Relaxed structures from a DFT study of these cases:
- a Se vacancy with added F near the interface of amorphous Al2O3 on monolayer WSe2
- a Se vacancy near the interface of amorphous Al2O3 on monolayer WSe2

They can include metastable forms and reference structures, such as a clean host or a free molecule. Learned potentials proposed many of the starting structures, and made any amorphous part.

A periodic cell (Al64FH8O100Se31W16, charge -4, net moment 1 μB), relaxed in r2SCAN+rVV10:
220
Lattice="13.1978 0 0 0 11.4296 0 0 0 19.3007" pbc="T T T"
Se 10.459 0.792 1.288
Se 12.094 9.332 1.449
Se 0.559 0.754 1.511
Se 3.811 0.81 1.517
Se 7.109 0.81 1.481
Se 2.125 3.667 1.531
Se 5.423 3.681 1.516
Se 8.734 3.691 1.485
Se 0.507 6.516 1.503
Se 3.802 6.49 1.548
Se 7.118 6.548 1.46
Se 2.166 9.356 1.533
Se 5.465 9.386 1.528
Se 8.767 9.44 1.512
Se 11.975 3.677 1.615
Se 10.402 6.511 1.637
W 11.999 11.256 3.024
W 8.881 0.075 3.105
W 10.203 2.526 3.112
W 0.493 2.662 3.179
W 3.776 2.713 3.193
W 7.097 2.727 3.154
W 2.099 5.57 3.21
W 5.531 5.601 3.19
W 8.655 5.557 3.203
W 12.128 5.601 3.24
W 0.498 8.394 3.19
W 3.818 8.411 3.184
W 7.123 8.414 3.162
W 10.448 8.484 3.162
W 2.183 11.272 3.19
W 5.467 11.309 3.18
Se 0.4 0.751 4.788
Se 7.193 0.843 4.83
Se 11.927 3.545 4.782
Se 5.452 3.666 4.844
Se 3.817 6.495 4.841
Se 10.379 6.546 4.831
Se 2.167 9.354 4.841
Se 5.477 9.387 4.828
Se 8.803 9.526 4.756
Se 12.022 9.482 4.829
Se 3.818 0.817 4.87
Se 2.111 3.641 4.86
Se 8.743 3.582 4.867
Se 0.519 6.544 4.944
Se 7.119 6.571 4.913
F 10.412 0.967 5.831
H 1.448 7.584 7.016
H 1.72 11.081 7.065
H 9.583 6.155 7.301
H 7.512 8.755 7.345
Al 10.552 0.491 7.402
O 9.762 10.294 7.749
O 12.283 0.59 7.824
O 7.021 9.477 7.77
O 1.513 10.603 7.878
O 1.398 2.209 7.972
O 9.509 5.447 7.951
O 1.391 7.643 7.991
O 4.291 7.519 8.107
O 6.917 6.103 8.169
O 9.209 1.118 8.318
O 12.21 9.027 8.319
O 6.72 0.554 8.438
O 4.327 1.946 8.43
O 11.75 3.329 8.42
O 7.12 3.39 8.35
O 12.077 6.078 8.395
Al 5.407 8.949 8.445
Al 8.133 10.954 8.401
Al 12.956 2.159 8.493
O 4.43 4.746 8.545
O 4.314 10.323 8.63
Al 5.422 3.309 8.691
Al 12.92 7.468 8.716
Al 13.03 10.612 8.695
Al 10.977 4.803 8.841
Al 8.005 4.95 8.819
Al 5.415 6.315 8.889
Al 5.124 0.441 9.023
Al 2.794 7.343 9.02
Al 2.643 2.013 9.084
Al 8.305 2.316 9.122
Al 10.665 9.567 9.057
Al 2.523 10.299 9.365
O 9.346 3.715 9.56
O 5.998 8.047 9.812
O 2.363 5.871 9.871
O 9.915 8.299 9.941
O 11.578 10.851 9.907
O 2.782 0.493 10.049
O 0.852 10.084 10.083
O 8.421 10.499 10.14
Al 3.655 4.622 10.203
O 2.971 8.671 10.21
O 13.193 1.735 10.286
O 2.514 3.201 10.438
O 5.328 3.398 10.539
O 0.141 7.458 10.492
O 7.812 1.771 10.709
O 7.646 5.039 10.688
O 10.679 5.519 10.686
O 4.975 5.936 10.658
O 5.168 0.638 10.773
Al 1.04 6.003 11.108
Al 8.606 8.976 11.123
Al 12.003 0.667 11.168
Al 9.265 4.427 11.255
O 0.098 4.476 11.272
Al 10.768 7.282 11.306
Al 0.019 9.259 11.418
Al 8.623 0.298 11.47
Al 0.934 2.818 11.494
Al 5.797 7.665 11.482
Al 6.213 1.828 11.585
Al 6.084 4.744 11.602
Al 3.581 0.611 11.688
O 10.3 0.92 11.713
O 11.549 8.825 11.89
O 9.125 7.457 11.971
Al 3.038 8.686 11.994
O 6.954 8.927 12.026
O 10.481 3.477 12.185
Al 11.756 4.732 12.178
O 12.717 10.847 12.332
O 3.671 10.357 12.425
O 2.046 6.206 12.486
O 9.128 10.082 12.526
O 7.127 0.411 12.603
O 1.946 0.978 12.595
O 4.424 7.802 12.626
O 1.371 8.871 12.578
O 12.616 1.863 12.716
O 6.652 3.298 12.677
O 6.477 6.367 12.651
O 11.696 6.463 12.696
O 4.365 1.889 12.827
O 4.548 4.779 13.033
O 1.842 3.45 13.055
Al 10.879 9.997 13.149
Al 10.65 1.924 13.242
O 8.79 5.131 13.155
Al 8.139 6.76 13.154
Al 0.391 0.519 13.523
Al 7.44 9.686 13.591
Al 2.675 5.107 13.7
O 8.786 2.212 13.782
O 12.268 4.297 13.832
Al 5.029 6.486 13.796
Al 2.804 1.962 13.915
Al 5.278 3.226 13.93
O 10.852 0.078 14.117
Al 8.115 3.82 14.073
Al 7.587 1.011 14.186
Al 3.997 10.383 14.158
Al 11.829 7.092 14.314
Al 1.228 8.983 14.317
Al 0.524 3.536 14.362
O 7.936 8.046 14.353
O 10.984 8.696 14.464
O 5.627 9.973 14.644
O 3.588 6.218 14.819
O 0.563 10.564 14.758
O 7.989 10.863 14.825
O 3.404 0.465 14.903
O 1.038 1.879 14.888
O 6.586 4.323 14.888
O 2.931 9.112 14.878
O 6.207 1.812 14.963
O 11.019 2.34 14.997
O 3.733 3.209 14.956
O 1.469 4.889 15.027
O 0.237 7.668 14.968
Al 11.264 4.07 15.32
O 5.857 6.993 15.438
O 11.091 5.936 15.467
Al 10.716 0.689 15.79
O 9.326 4.165 15.769
Al 7.579 7.667 16.082
O 12.835 3.642 16.225
Al 10.609 8.973 16.205
Al 4.416 6.456 16.332
O 8.971 1.224 16.379
Al 5.818 10.16 16.422
O 12.343 0.589 16.565
Al 6.626 4.714 16.592
Al 9.636 5.959 16.623
O 9.435 7.733 16.559
O 9.99 10.518 16.617
Al 0.267 10.622 16.586
Al 8.29 10.925 16.581
Al 3.287 0.527 16.68
Al 6.139 1.773 16.737
Al 0.44 1.932 16.729
Al 3.653 3.469 16.711
Al 0.931 4.808 16.698
Al 3.08 8.985 16.703
O 7.77 6.006 16.831
Al 0.252 7.833 16.811
O 7.226 9.229 16.839
O 12.211 9.092 16.93
Al 8.99 2.844 16.991
O 4.845 4.814 16.988
O 1.399 9.202 17.029
O 4.131 10.398 16.995
O 6.646 0.159 17.104
O 1.594 0.506 17.111
O 4.392 1.888 17.175
O 7.189 3.132 17.276
O 2.006 3.487 17.254
O 0.59 6.299 17.433
O 3.806 7.625 17.37
O 10.374 2.86 18.025
O 10.4 5.381 18.058
H 11.891 2.384 18.33
H 10.52 3.809 18.289
O 12.892 2.24 18.401
H 10.42 5.905 18.874
H 0.019 2.851 19.084

A periodic cell (Al64FH8O100Se31W16, charge -4, net moment 1 μB), relaxed in r2SCAN+rVV10:
220
Lattice="13.1978 0 0 0 11.4296 0 0 0 19.3007" pbc="T T T"
Se 10.222 0.665 1.304
Se 8.491 3.554 1.405
Se 11.878 9.201 1.389
Se 0.283 0.603 1.543
Se 3.571 0.652 1.54
Se 6.898 0.654 1.534
Se 1.896 3.526 1.533
Se 5.189 3.511 1.534
Se 3.549 6.362 1.54
Se 6.855 6.379 1.526
Se 5.224 9.242 1.536
Se 8.513 9.282 1.52
Se 11.742 3.524 1.596
Se 0.234 6.355 1.552
Se 10.121 6.416 1.637
Se 1.923 9.205 1.561
W 9.951 2.459 3.073
W 11.71 11.03 3.052
W 8.729 11.268 3.136
W 0.256 2.546 3.186
W 3.526 2.559 3.208
W 6.931 2.626 3.158
W 8.453 5.338 3.204
W 1.891 5.418 3.215
W 5.207 5.421 3.2
W 11.797 5.428 3.231
W 0.212 8.273 3.199
W 3.596 8.26 3.209
W 6.859 8.282 3.182
W 10.26 8.41 3.157
W 1.933 11.118 3.207
W 5.222 11.138 3.203
Se 0.148 0.604 4.768
Se 6.994 0.686 4.808
Se 11.675 3.406 4.775
Se 5.228 3.495 4.847
Se 10.116 6.442 4.813
Se 1.907 9.193 4.85
Se 8.573 9.337 4.796
Se 3.573 0.663 4.885
Se 8.535 3.436 4.921
Se 1.873 3.508 4.878
Se 0.233 6.366 4.895
Se 3.559 6.351 4.876
Se 6.863 6.378 4.863
Se 5.242 9.241 4.874
Se 11.793 9.32 4.909
F 10.404 0.908 5.815
H 1.549 8.1 7.079
H 7.52 8.963 7.146
H 1.797 11.17 7.098
H 9.63 6.184 7.305
Al 10.6 0.507 7.4
O 12.329 0.627 7.827
O 7.058 9.561 7.757
O 9.809 10.316 7.754
O 1.581 10.632 7.871
O 1.454 2.207 7.97
O 9.567 5.484 7.964
O 1.458 7.717 7.973
O 4.352 7.561 8.093
O 6.976 6.132 8.169
O 9.279 1.151 8.327
O 7.169 3.428 8.35
O 12.277 9.071 8.309
O 4.385 1.983 8.43
O 11.826 3.38 8.416
O 12.137 6.123 8.396
Al 5.466 8.99 8.433
Al 8.191 10.998 8.413
O 6.803 0.639 8.476
Al 13.011 2.192 8.496
O 4.484 4.788 8.54
O 4.382 10.372 8.633
Al 5.474 3.352 8.694
Al 12.988 7.51 8.702
Al 13.091 10.655 8.699
Al 11.039 4.845 8.843
Al 8.062 4.978 8.822
Al 5.476 6.356 8.884
Al 5.194 0.488 9.029
Al 2.855 7.392 9.005
Al 2.703 2.049 9.086
Al 8.338 2.333 9.118
Al 10.728 9.596 9.053
Al 2.589 10.342 9.373
O 9.397 3.735 9.556
O 2.408 5.92 9.843
O 6.055 8.089 9.803
O 9.985 8.332 9.945
O 11.64 10.88 9.908
O 2.843 0.534 10.056
O 0.916 10.123 10.082
O 8.478 10.534 10.146
Al 3.704 4.673 10.193
O 3.042 8.711 10.207
O 0.053 1.77 10.286
O 2.565 3.249 10.428
O 5.381 3.438 10.539
O 0.201 7.497 10.483
O 7.879 1.81 10.727
O 7.705 5.071 10.69
O 10.738 5.547 10.685
O 5.029 5.978 10.654
O 5.232 0.674 10.779
Al 1.097 6.042 11.097
Al 8.673 9.009 11.124
Al 12.065 0.698 11.17
Al 9.324 4.446 11.247
O 0.158 4.513 11.269
Al 10.834 7.315 11.305
Al 0.084 9.293 11.416
Al 8.686 0.332 11.477
Al 0.991 2.858 11.494
Al 5.86 7.702 11.476
Al 6.277 1.861 11.595
Al 6.141 4.778 11.601
Al 3.646 0.646 11.693
O 10.367 0.948 11.718
O 11.615 8.858 11.895
O 9.193 7.491 11.972
Al 3.105 8.721 11.992
O 7.02 8.959 12.023
O 10.544 3.506 12.183
Al 11.815 4.765 12.176
O 12.786 10.882 12.33
O 3.737 10.391 12.424
O 2.121 6.232 12.465
O 9.193 10.115 12.529
O 7.191 0.439 12.611
O 2.015 1.009 12.6
O 6.54 6.402 12.646
O 4.49 7.839 12.625
O 1.437 8.902 12.576
O 12.685 1.897 12.715
O 6.715 3.333 12.678
O 11.765 6.496 12.693
O 4.433 1.924 12.829
O 4.615 4.815 13.035
O 1.908 3.484 13.052
Al 10.715 1.956 13.243
O 8.856 5.163 13.154
Al 8.203 6.79 13.15
Al 10.943 10.029 13.153
Al 0.46 0.552 13.521
Al 7.504 9.719 13.591
Al 2.744 5.143 13.694
O 8.853 2.244 13.781
O 12.332 4.328 13.829
Al 5.097 6.523 13.794
Al 2.872 1.997 13.917
Al 5.347 3.262 13.933
O 10.922 0.109 14.121
Al 8.184 3.852 14.073
Al 7.657 1.041 14.193
Al 4.066 10.416 14.157
Al 11.896 7.126 14.311
Al 1.296 9.019 14.315
Al 0.592 3.573 14.358
O 8.002 8.076 14.351
O 11.052 8.729 14.466
O 5.695 10.004 14.642
O 3.654 6.256 14.817
O 0.631 10.599 14.758
O 8.058 10.891 14.828
O 3.474 0.498 14.904
O 1.108 1.916 14.887
O 6.656 4.356 14.889
O 2.999 9.145 14.875
O 6.275 1.845 14.964
O 11.089 2.372 14.996
O 3.802 3.243 14.959
O 1.534 4.928 15.02
O 0.306 7.702 14.966
Al 11.333 4.101 15.319
O 5.928 7.022 15.438
O 11.162 5.968 15.463
Al 10.786 0.725 15.794
O 9.394 4.197 15.768
Al 7.65 7.698 16.081
O 12.907 3.676 16.223
Al 10.68 9.007 16.207
Al 4.485 6.488 16.33
O 9.036 1.257 16.374
Al 5.889 10.192 16.42
O 12.414 0.626 16.57
Al 6.699 4.748 16.592
Al 9.712 5.992 16.623
O 9.506 7.766 16.558
O 10.06 10.553 16.623
Al 0.338 10.657 16.587
Al 8.36 10.958 16.584
Al 3.359 0.559 16.68
Al 6.209 1.805 16.738
Al 0.511 1.965 16.72
Al 3.729 3.503 16.714
Al 1.004 4.846 16.695
Al 3.151 9.016 16.699
O 7.845 6.039 16.84
Al 0.324 7.868 16.809
O 7.295 9.259 16.841
O 12.284 9.129 16.928
Al 9.06 2.876 16.993
O 4.919 4.849 16.989
O 1.471 9.238 17.026
O 4.202 10.429 16.993
O 6.715 0.191 17.103
O 1.666 0.542 17.109
O 4.462 1.919 17.178
O 7.258 3.165 17.274
O 2.084 3.534 17.254
O 0.675 6.339 17.436
O 3.877 7.657 17.369
O 10.454 2.882 18.015
O 10.51 5.418 18.042
H 10.608 3.831 18.27
O 13.014 2.29 18.406
H 12.02 2.445 18.383
H 10.418 5.879 18.892
H 0.217 2.825 19.109

A periodic cell (Al64FH8O100Se31W16, charge -2, net moment 1 μB), relaxed in r2SCAN+rVV10:
220
Lattice="13.1978 0 0 0 11.4296 0 0 0 19.3007" pbc="T T T"
Se 10.348 0.787 1.348
Se 0.457 0.762 1.543
Se 7.017 0.795 1.505
Se 5.343 3.66 1.545
Se 8.67 3.67 1.528
Se 7.02 6.51 1.546
Se 5.36 9.369 1.546
Se 8.662 9.416 1.521
Se 11.98 9.351 1.496
Se 3.713 0.79 1.558
Se 2.041 3.651 1.565
Se 11.905 3.669 1.617
Se 0.388 6.493 1.577
Se 3.7 6.493 1.554
Se 10.307 6.544 1.632
Se 2.061 9.351 1.562
W 10.209 2.546 3.142
W 11.91 11.283 3.087
W 8.763 11.417 3.113
W 0.39 2.672 3.217
W 3.702 2.698 3.225
W 7.02 2.705 3.183
W 2.047 5.551 3.234
W 5.367 5.561 3.219
W 8.652 5.551 3.235
W 0.396 8.41 3.221
W 3.718 8.397 3.213
W 7.02 8.43 3.194
W 10.32 8.483 3.202
W 2.074 11.257 3.228
W 5.381 11.28 3.209
W 11.947 5.566 3.267
Se 0.326 0.763 4.834
Se 7.113 0.819 4.846
Se 11.856 3.547 4.849
Se 8.69 9.507 4.805
Se 3.728 0.794 4.895
Se 2.031 3.634 4.893
Se 5.376 3.644 4.875
Se 8.679 3.571 4.877
Se 0.396 6.506 4.917
Se 3.712 6.494 4.886
Se 7.019 6.531 4.886
Se 10.29 6.568 4.888
Se 2.065 9.34 4.876
Se 5.374 9.37 4.867
Se 11.924 9.471 4.855
F 10.41 0.907 5.79
H 1.502 8.197 7.129
H 1.699 11.329 7.219
Al 10.549 0.478 7.388
H 9.603 6.251 7.393
H 7.535 8.57 7.645
O 9.766 10.281 7.727
O 12.279 0.6 7.798
O 7.038 9.393 7.788
O 1.417 2.139 7.932
O 9.528 5.47 7.948
O 1.51 10.625 7.856
O 1.412 7.731 7.976
O 6.936 6.122 8.147
O 4.306 7.514 8.086
O 9.191 1.117 8.264
O 7.149 3.388 8.325
O 12.094 6.109 8.326
O 12.219 9.05 8.291
O 6.689 0.469 8.355
O 4.341 1.938 8.405
O 11.796 3.363 8.364
Al 8.13 10.926 8.391
Al 12.97 2.161 8.479
O 4.459 4.729 8.518
Al 5.402 8.947 8.468
O 4.292 10.309 8.604
Al 5.45 3.29 8.697
Al 12.933 7.493 8.698
Al 13.027 10.632 8.703
Al 11.017 4.828 8.825
Al 8.019 4.96 8.808
Al 5.429 6.31 8.883
Al 5.117 0.421 8.997
Al 2.807 7.364 9.002
Al 2.659 2.009 9.07
Al 8.359 2.34 9.107
Al 10.672 9.576 9.053
Al 2.518 10.299 9.37
O 9.39 3.726 9.534
O 2.339 5.88 9.798
O 5.991 8.021 9.818
O 9.939 8.29 9.923
O 11.578 10.872 9.889
O 2.793 0.494 10.037
O 0.853 10.074 10.073
O 8.459 10.49 10.123
Al 3.631 4.642 10.153
O 2.99 8.671 10.207
O 0.008 1.736 10.259
O 2.518 3.213 10.401
O 5.373 3.361 10.523
O 0.135 7.451 10.473
O 4.958 5.905 10.637
O 5.184 0.613 10.745
O 7.829 1.751 10.659
O 7.664 5.029 10.663
O 10.721 5.528 10.658
Al 1.05 6.003 11.082
Al 8.646 8.972 11.124
Al 12.018 0.676 11.165
Al 9.306 4.447 11.228
O 0.118 4.473 11.257
Al 10.807 7.282 11.296
Al 0.039 9.254 11.419
Al 8.649 0.295 11.453
Al 6.231 1.813 11.539
Al 0.944 2.812 11.489
Al 5.83 7.683 11.498
Al 6.08 4.74 11.57
Al 3.602 0.597 11.676
O 10.317 0.931 11.706
O 11.566 8.831 11.874
O 9.16 7.446 11.96
Al 3.062 8.665 11.992
O 6.992 8.931 12.02
O 10.505 3.481 12.162
Al 11.786 4.73 12.177
O 12.737 10.848 12.319
O 2.102 6.197 12.431
O 3.693 10.345 12.411
O 9.158 10.083 12.519
O 7.154 0.426 12.572
O 1.967 0.975 12.578
O 6.678 3.289 12.646
O 6.508 6.361 12.625
O 4.456 7.795 12.629
O 1.392 8.859 12.568
O 12.646 1.866 12.687
O 11.733 6.463 12.684
O 4.389 1.884 12.804
O 1.867 3.449 13.041
O 4.587 4.765 13.019
O 8.813 5.114 13.132
Al 8.173 6.749 13.146
Al 10.91 10 13.143
Al 10.676 1.935 13.239
Al 0.413 0.517 13.508
Al 7.481 9.667 13.595
Al 2.705 5.11 13.676
O 8.811 2.212 13.788
O 12.29 4.289 13.827
Al 5.07 6.47 13.789
Al 2.822 1.955 13.898
Al 5.279 3.208 13.908
Al 8.028 3.775 13.9
O 10.888 0.083 14.103
Al 4.036 10.377 14.14
Al 7.607 1 14.161
Al 11.876 7.097 14.303
Al 1.265 8.989 14.305
Al 0.553 3.542 14.352
O 7.983 8.033 14.35
O 11.03 8.7 14.455
O 5.668 9.968 14.628
O 0.594 10.566 14.749
O 3.627 6.205 14.809
O 8.025 10.866 14.811
O 3.432 0.459 14.883
O 6.229 1.806 14.935
O 1.056 1.879 14.874
O 3.752 3.199 14.944
O 6.617 4.312 14.857
O 2.969 9.108 14.863
O 11.061 2.339 14.996
O 1.493 4.903 15.005
O 0.287 7.67 14.959
Al 11.297 4.08 15.329
O 5.907 6.972 15.427
O 11.17 5.962 15.476
Al 10.75 0.682 15.776
O 9.473 4.193 15.895
Al 7.635 7.653 16.084
O 12.881 3.642 16.229
Al 10.654 8.96 16.196
Al 4.463 6.447 16.32
O 9.031 1.219 16.398
Al 5.859 10.158 16.405
O 12.368 0.575 16.572
Al 6.685 4.708 16.557
Al 9.711 5.941 16.645
O 9.486 7.72 16.576
O 10.027 10.503 16.606
Al 0.304 10.614 16.573
Al 8.333 10.926 16.565
Al 3.32 0.528 16.656
Al 6.178 1.774 16.709
Al 0.443 1.918 16.698
Al 3.698 3.475 16.698
Al 0.979 4.825 16.682
Al 3.125 8.979 16.681
O 7.822 5.996 16.842
Al 0.298 7.829 16.791
O 7.266 9.224 16.831
O 12.255 9.085 16.934
Al 9.052 2.842 17.005
O 4.903 4.807 16.976
O 1.445 9.202 17.026
O 4.17 10.398 16.982
O 6.687 0.161 17.092
O 1.625 0.519 17.104
O 4.43 1.886 17.164
O 7.236 3.125 17.257
O 2.069 3.543 17.277
O 3.853 7.621 17.36
O 0.629 6.305 17.45
O 10.492 5.396 18.101
O 10.358 2.843 18.158
H 11.911 2.406 18.338
O 12.916 2.248 18.4
H 10.522 3.8 18.371
H 10.736 6.02 18.79
H 0.083 2.933 18.977

A periodic cell (Al64FH8O100Se31W16, net moment 1 μB), relaxed in r2SCAN+rVV10:
220
Lattice="13.1978 0 0 0 11.4296 0 0 0 19.3007" pbc="T T T"
Se 1.003 0.923 1.507
Se 4.247 0.917 1.547
Se 4.233 6.596 1.548
Se 12.487 9.428 1.487
Se 2.577 9.469 1.537
Se 5.887 9.485 1.541
Se 7.547 0.917 1.558
Se 10.851 0.911 1.574
Se 2.568 3.763 1.575
Se 5.887 3.768 1.578
Se 9.185 3.792 1.622
Se 0.91 6.591 1.594
Se 7.551 6.624 1.575
Se 10.825 6.64 1.632
Se 9.177 9.526 1.564
Se 12.418 3.797 1.655
W 12.568 11.341 3.09
W 9.186 0.006 3.227
W 0.916 2.799 3.244
W 4.226 2.809 3.235
W 2.589 5.659 3.239
W 5.886 5.679 3.238
W 0.918 8.528 3.211
W 4.231 8.512 3.192
W 7.535 8.546 3.221
W 10.834 8.575 3.237
W 2.598 11.388 3.204
W 5.883 11.396 3.218
W 7.536 2.812 3.255
W 10.78 2.779 3.272
W 9.174 5.686 3.287
W 12.46 5.677 3.303
F 10.495 1.081 4.569
Se 0.887 0.879 4.856
Se 4.226 0.901 4.894
Se 7.529 0.904 4.907
Se 12.448 3.709 4.94
Se 2.569 3.751 4.911
Se 5.87 3.77 4.909
Se 9.166 3.757 4.95
Se 0.944 6.636 4.9
Se 4.235 6.626 4.89
Se 7.515 6.658 4.917
Se 10.819 6.679 4.943
Se 2.592 9.47 4.856
Se 5.856 9.482 4.859
Se 9.183 9.532 4.878
Se 12.469 9.562 4.872
H 1.348 7.487 7.033
H 1.666 11.126 7.079
H 9.486 6.258 7.44
O 12.264 0.589 7.66
H 7.397 8.489 7.776
O 6.918 9.337 7.812
O 9.65 10.291 7.785
O 1.426 10.533 7.802
O 1.336 2.233 7.904
O 9.393 5.441 7.936
O 1.265 7.614 7.995
Al 10.569 0.416 8.118
O 6.8 6.128 8.132
O 4.156 7.497 8.117
O 9.039 1.152 8.222
O 6.552 0.451 8.295
O 11.577 3.223 8.349
O 7 3.394 8.319
O 11.977 5.993 8.346
O 12.067 8.963 8.336
O 4.216 1.928 8.395
Al 12.904 2.17 8.437
Al 7.967 10.882 8.37
O 4.323 4.726 8.531
Al 5.26 8.924 8.496
O 4.165 10.294 8.6
Al 12.946 10.556 8.56
Al 5.306 3.288 8.7
Al 12.806 7.385 8.726
Al 10.85 4.736 8.834
Al 7.875 4.966 8.811
Al 5.296 6.295 8.892
Al 4.991 0.407 8.976
Al 2.665 7.317 9.046
Al 2.541 2.003 9.07
Al 8.186 2.34 9.111
Al 10.507 9.435 9.056
Al 2.385 10.271 9.354
O 9.242 3.708 9.537
O 11.298 11.022 9.656
O 5.869 8.004 9.832
O 2.243 5.837 9.874
O 9.683 8.196 9.88
O 2.633 0.468 10.012
O 0.657 10.071 10.009
O 8.279 10.475 10.111
O 13.085 1.72 10.215
Al 3.534 4.596 10.198
O 2.819 8.664 10.21
O 2.401 3.171 10.427
O 5.209 3.369 10.53
O 0.048 7.413 10.476
O 7.657 1.733 10.648
O 5.029 0.609 10.722
O 7.521 5.017 10.662
O 10.567 5.494 10.656
O 4.847 5.905 10.653
Al 11.888 0.706 11.146
Al 0.933 5.961 11.126
Al 8.438 8.946 11.12
Al 9.153 4.424 11.244
O 13.182 4.436 11.259
Al 10.612 7.239 11.287
Al 13.11 9.195 11.373
Al 8.476 0.269 11.451
Al 0.831 2.775 11.495
Al 5.67 7.634 11.506
Al 6.063 1.795 11.554
Al 5.95 4.73 11.591
Al 3.449 0.583 11.658
O 10.165 0.906 11.651
O 11.382 8.841 11.701
O 8.998 7.441 11.983
Al 2.919 8.652 12
O 6.813 8.907 12.033
O 10.364 3.453 12.156
Al 11.65 4.703 12.173
O 12.568 10.813 12.238
O 3.538 10.336 12.404
O 1.802 0.979 12.544
O 1.93 6.192 12.502
O 1.238 8.85 12.547
O 8.993 10.07 12.489
O 6.98 0.416 12.562
O 12.485 1.826 12.641
O 4.3 7.768 12.64
O 6.529 3.274 12.651
O 6.364 6.333 12.653
O 11.593 6.456 12.658
O 4.241 1.865 12.796
O 4.434 4.748 13.029
O 1.721 3.436 13.062
O 8.672 5.086 13.128
Al 10.75 9.976 13.07
Al 10.516 1.901 13.217
Al 8.026 6.724 13.169
Al 0.248 0.479 13.474
Al 7.288 9.63 13.615
Al 2.559 5.09 13.718
O 8.659 2.18 13.775
O 12.148 4.269 13.83
Al 4.924 6.449 13.815
Al 2.671 1.938 13.89
Al 5.127 3.195 13.919
Al 7.885 3.75 13.909
O 10.738 0.057 14.046
Al 7.439 0.98 14.15
Al 3.88 10.358 14.137
Al 11.741 7.045 14.292
Al 1.112 8.946 14.288
Al 0.413 3.531 14.37
O 7.82 8.012 14.362
O 10.903 8.666 14.375
O 5.509 9.936 14.631
O 0.425 10.524 14.707
O 3.491 6.176 14.843
O 7.857 10.847 14.796
O 3.266 0.44 14.867
O 0.873 1.843 14.854
O 6.071 1.791 14.935
O 6.481 4.296 14.867
O 0.147 7.621 14.949
O 2.81 9.083 14.851
O 10.915 2.3 14.976
O 3.592 3.182 14.955
O 1.339 4.883 15.046
Al 11.143 4.041 15.324
O 11.032 5.926 15.483
O 5.771 6.941 15.465
Al 10.574 0.631 15.73
O 9.328 4.16 15.902
Al 7.492 7.62 16.101
Al 10.496 8.926 16.12
O 12.728 3.59 16.252
O 8.886 1.183 16.398
Al 4.324 6.416 16.356
Al 5.698 10.129 16.412
O 12.18 0.502 16.535
O 9.343 7.687 16.532
O 9.862 10.46 16.543
Al 0.13 10.553 16.536
Al 8.17 10.892 16.549
Al 3.149 0.505 16.64
Al 6.552 4.683 16.572
Al 6.015 1.749 16.709
Al 0.219 1.833 16.654
Al 3.55 3.466 16.716
Al 0.815 4.796 16.719
Al 9.582 5.915 16.671
Al 2.961 8.946 16.671
Al 0.12 7.788 16.776
O 7.116 9.201 16.835
O 7.698 5.962 16.891
O 12.085 9.052 16.884
Al 8.901 2.803 17.004
O 4.777 4.778 17.001
O 1.275 9.152 17.014
O 4.002 10.371 16.972
O 6.529 0.136 17.092
O 1.445 0.479 17.072
O 4.264 1.858 17.163
O 7.09 3.088 17.264
O 1.956 3.607 17.357
O 3.67 7.587 17.376
O 0.301 6.249 17.478
O 10.193 2.833 18.183
O 10.406 5.446 18.155
H 11.31 5.779 18.228
H 11.738 2.321 18.34
O 12.736 2.124 18.399
H 10.377 3.793 18.361
H 13.125 2.844 18.918
